Simulation summary

r2SCAN+rVV10 run on monoclinic Sc2VTe4 (Cm) finished: critical temperature for antiferromagnetic order = 25 K, mean-field ordering temperature = 95 K, Curie–Weiss temperature = -117 K, magnon energy bandwidth = 16 meV, maximum magnon propagation speed = 9.4 km/s
r2SCAN + spin-orbit coupling run on tetragonal CoNi15 (P4/mmm) finished: μ_orb of Co (spins ∥ c) = 0.085 Bohr magnetons, Co orbital magnetic moment (spin quantization axis along a) = 0.077 Bohr magnetons
r2SCAN run on hexagonal CaAlGe (P-6m2) finished: ΔHf = -0.54 eV/atom
r2SCAN run on turquoise (CuAl6(PO4)4(OH)8·4H2O) finished: shortest H–O bond length = 0.97 angstrom, shortest P–O bond length = 1.52 angstrom, shortest Al–O bond length = 1.81 angstrom, shortest Cu–O bond length = 1.90 angstrom
r2SCAN run on trigonal Mg6Ir2Pt (P-3m1) finished: shear modulus of elasticity = 49.1 GPa, modulus of elasticity = 126 GPa, Poisson ratio = 0.28, theoretical density = 8.11 g/cm3, hydrostatic bulk modulus = 95.6 GPa, elastic anisotropy (universal index) = 1.2
r2SCAN run on RbTe2O6 (Fd-3m) finished: shear modulus of elasticity = 59.6 GPa, modulus of elasticity = 153 GPa, Poisson ratio = 0.28, theoretical density = 5.15 g/cm3, hydrostatic bulk modulus = 116 GPa, elastic anisotropy (universal index) = 0.04
r2SCAN run on tetragonal BiMgO2F (P4mm) finished: volume = 14.2 Å³ per atom
HSE06 run on triclinic C16H12N3O4Re (P-1) finished: theoretical band gap = 3.35 eV
r2SCAN run on KNaPb2F6 (P21/c) finished: conduction-band effective mass = 0.81 m_0
r2SCAN shifted to the HSE06 gap run on triclinic NiSnOS (P-1) finished: refractive index in the long-wavelength limit = 3.12, optical dielectric constant = 9.72, optical constant n at 589 nm = 4.18, zero-frequency electronic birefringence Δn(0) = 0.327, birefringence at 589 nm = 1.024, direct absorption edge (α = 1 μm⁻¹) = 1.94 eV
r2SCAN run on orthorhombic LaY4S6 (Cmcm) finished: unscreened Drude plasma energy = 3.28 eV, unscreened plasma energy (minimum over polarisation directions) = 1.28 eV, lowest plasmon frequency = 2.12 eV, width of the transparent region above the plasmon frequency = 0.00 eV, −Re(ε)/Im(ε) at a wavelength of 633 nm = 0.51, fraction of incident sunlight absorbed by an opaque specimen = 54 %
r2SCAN run on cubic Gd3ZnO (Pm-3m) finished: magnitude of the Zn quadrupole coupling constant = 1.29 MHz, highest-frequency Zn NQR line = 0.387 MHz, main component Vzz of the EFG tensor at O = 0.18 ×10²¹ V/m², (Vxx − Vyy)/Vzz at the O site = 0.00, magnitude of the O quadrupole coupling constant = 0.112 MHz, highest-frequency O NQR line = 0.034 MHz
r2SCAN run on orthorhombic LaRuAl (Pnma) finished: real permittivity ε′ at 633 nm = -2.5, Im(ε) at 633 nm = 25
r2SCAN+rVV10 run on triclinic C9H13ClNO2P (P-1) finished: ΔHf = -0.33 eV/atom
r2SCAN run on orthorhombic NiCuZn (Imm2) finished: Ni 3d partial density of states at the Fermi level per eV per Ni atom = 0.54, Cu 3d partial density of states at the Fermi level per eV per Cu atom = 0.10, Zn 3d partial density of states at the Fermi level per eV per Zn atom = 0.012
r2SCAN run on rhombohedral La8CO4N3 (R-3m) finished: real permittivity ε′ at 633 nm = 0.81, Im(ε) at 633 nm = 2.0
r2SCAN+U+rVV10 run on monoclinic Fe2(TeO3)Cl2 (P21/m) finished: effective mass of holes in the [101] direction = 3.8 m_0, mh* (20° from a) = 15 m_0, hole effective mass along the b axis = 41 m_0
r2SCAN run on orthorhombic Th2B2C3 (Pnnm) finished: DOS at the Fermi level = 0.18 per eV per atom
r2SCAN run on RhPdCuZn (F-43m) finished: shortest Pd–Cu bond length = 2.58 angstrom, shortest Pd–Zn bond length = 2.58 angstrom, shortest Rh–Cu bond length = 2.58 angstrom
r2SCAN run on tetragonal SrAu3Sn (I4mm) finished: ⟨V_Bader⟩(Sr) = 20.1 Å³, ⟨V_Bader⟩(Au) = 26.6 Å³, ⟨V_Bader⟩(Sn) = 22.3 Å³
r2SCAN run on trigonal La2NiPt3In2 (P3m1) finished: DOS at the Fermi level = 0.49 per eV per atom
r2SCAN run on trigonal Tl2WO4 (P-3m1) finished: ⟨V_Bader⟩(Tl) = 29.8 Å³, ⟨V_Bader⟩(W) = 11.6 Å³, ⟨V_Bader⟩(O) = 17.2 Å³
r2SCAN run on rhombohedral Li6SeO6 (R-3) finished: number of electrons in occupied 4p states per Se atom = 1.4, VBM-referenced center of mass of the occupied Se 4p partial DOS = -5.77 eV, number of electrons in occupied 2p states per O atom = 5.2, VBM-referenced center of mass of the occupied O 2p partial DOS = -2.00 eV
r2SCAN+U+rVV10 run on monoclinic Bi2FeO(SeO3)2Cl3 (P21/m) finished: conduction-band mass along the layers = 41 m_0, electron effective mass mn* (density of states) = 18 m_0, effective density of states at the conduction band edge at 300 K = 2e+21 cm^-3, energy of the next same-spin conduction band above the lowest conduction band = 0.04 eV, mh* = 2.2 m_0, in-plane mh* = 2.6 m_0